formula  system  method  remark  result
In-Ga-Zn oxide (amorphous, 1:2:1 metal atomic ratio)  O atom (bonded to 1 In and 2 Ga; 2.77 Å from the defect) at interstitial H (charge +1; as a hydroxyl; nearest metals Ga at 2.4 Å, Ga at 2.4 Å, Zn at 2.6 Å, Zn at 2.7 Å and In at 2.8 Å)  r²SCAN  such values missed their lab check; a learned potential made the glass  C_Q (e²qQ/h) of ¹⁷O 4.64 MHz; EFG tensor asymmetry 0.53
amorphous In-Ga oxide (In:Ga = 1:2)  O atom (bonded to 1 In and 2 Ga at 1.85 to 2.11 Å) (the higher in coupling of 2 such), defect-free, quenched sample 5  LAK on r2SCAN geometries  such values missed their lab check; a learned potential made the glass  C_Q (e²qQ/h) of ¹⁷O 5.48 MHz
In-Ga-Zn oxide (amorphous, 2:1:2 metal atomic ratio)  O atom (bonded to 1 In, 1 Ga and 2 Zn at 1.80 to 2.23 Å), quenched sample no. 6, free of defects  r2SCAN with semicore states  such values missed their lab check; a learned potential made the glass  C_Q (e²qQ/h) of ¹⁷O -2.67 MHz
amorphous In-Ga-Zn oxide (In:Ga:Zn = 3:2:1)  O atom (bonded to 1 In and 2 Ga; 2.81 Å from the defect) at an O vacancy holding one H (charge +1; as H on metal; the missing O was bonded to 2 In and 1 Ga; nearest metals In at 1.9 Å, In at 2.1 Å, Ga at 2.7 Å, Ga at 3.1 Å and Ga at 3.4 Å)  LAK on r2SCAN geometries  such values missed their lab check; a learned potential made the glass  C_Q (e²qQ/h) of ¹⁷O 5.50 MHz
amorphous In-Ga-Zn oxide (In:Ga:Zn = 5:1:3)  O atom (bonded to 3 In; 3.22 Å from the defect) at an O vacancy holding one H (charge +1; as H on metal; the missing O was bonded to 2 In and 2 Zn; nearest metals In at 1.9 Å, Zn at 2.0 Å, Zn at 2.4 Å, In at 2.6 Å and Ga at 3.5 Å)  LAK on r2SCAN geometries  such values missed their lab check; a learned potential made the glass  C_Q (e²qQ/h) of ¹⁷O 4.54 MHz
amorphous gallium-zinc oxide (1:5 Ga:Zn)  O atom (bonded to 4 Zn; 3.54 Å from the defect) at interstitial H (charge -1; as a hydroxyl; nearest metals Zn at 2.5 Å, Zn at 2.5 Å, Zn at 2.6 Å, Zn at 2.6 Å and Zn at 2.9 Å)  HSE06 on r2SCAN geometries  such values missed their lab check; a learned potential made the glass; it may ionize in a larger cell; metals trap two of the electrons, and in HSE06 such forms are almost never as stable as charge +1; includes a lasting rearrangement of the glass  C_Q (e²qQ/h) of ¹⁷O 3.12 MHz
amorphous In-Zn oxide (In:Zn = 5:1)  O atom (bonded to 4 In; to 3 In without the defect; 3.19 Å from the defect) at interstitial H (charge -1; as a hydroxyl; nearest metals In at 2.6 Å, In at 2.7 Å, In at 2.7 Å, In at 3.0 Å and In at 3.1 Å)  HSE06 on r2SCAN geometries  such values missed their lab check; a learned potential made the glass; it may ionize in a larger cell; metals trap two of the electrons, and in HSE06 such forms are almost never as stable as charge +1; includes a lasting rearrangement of the glass  C_Q (e²qQ/h) of ¹⁷O -1.60 MHz
amorphous In-Ga-Zn oxide (In:Ga:Zn = 10:1:1)  O atom (bonded to 2 In and 1 Ga; 2.90 Å from the defect) at an O vacancy (charge 0; the missing O was bonded to 2 In and 1 Ga; nearest metals Ga at 1.5 Å, In at 1.6 Å, In at 2.3 Å, In at 3.2 Å and In at 3.5 Å)  r²SCAN  such values missed their lab check; a learned potential made the glass  C_Q (e²qQ/h) of ¹⁷O 5.02 MHz; EFG tensor asymmetry 0.30
amorphous In-Ga oxide (In:Ga = 2:1)  O atom (bonded to 2 In and 2 Ga; 2.80 Å from the defect) at an O vacancy with one H 4.4 Å away (charge +1; as H on metal; the missing O was bonded to 1 In and 2 Ga; the metals nearest to the vacant site are Ga at 2.1 Å, Ga at 2.5 Å, In at 2.7 Å, In at 3.1 Å and Ga at 3.2 Å)  LAK on r2SCAN geometries  such values missed their lab check; a learned potential made the glass  C_Q (e²qQ/h) of ¹⁷O -1.47 MHz
amorphous In-Ga oxide (In:Ga = 1:5)  O atom (bonded to 1 In and 2 Ga; 3.60 Å from the defect) at interstitial H (charge -1; as a hydroxyl; nearest metals Ga at 2.6 Å, In at 2.7 Å, Ga at 2.8 Å, Ga at 3.1 Å and Ga at 3.2 Å)  LAK on r2SCAN geometries  such values missed their lab check; a learned potential made the glass; metals trap two of the electrons, and in HSE06 such forms are almost never as stable as charge +1; includes a lasting rearrangement of the glass  C_Q (e²qQ/h) of ¹⁷O 4.14 MHz
amorphous gallium-zinc oxide (2:1 Ga:Zn)  O atom (bonded to 3 Ga; 3.04 Å from the defect) at interstitial H (charge -1; as H on metal; nearest metals Ga at 1.5 Å, Zn at 2.4 Å, Ga at 2.5 Å, Ga at 2.9 Å and Ga at 3.3 Å)  LAK on r2SCAN geometries  such values missed their lab check; a learned potential made the glass; usually not the lowest form at this charge; the sign means little, as η is near 1  C_Q (e²qQ/h) of ¹⁷O -5.14 MHz
amorphous indium-gallium oxide (1:1 In:Ga)  O atom (bonded to 2 In and 2 Ga; 2.35 Å from the defect) at an O vacancy (charge 0; the missing O was bonded to 3 In and 1 Ga; nearest metals Ga at 1.5 Å, In at 2.0 Å, In at 2.4 Å, In at 2.5 Å and Ga at 3.5 Å)  r²SCAN  such values missed their lab check; a learned potential made the glass  C_Q (e²qQ/h) of ¹⁷O 3.49 MHz; EFG tensor asymmetry 0.26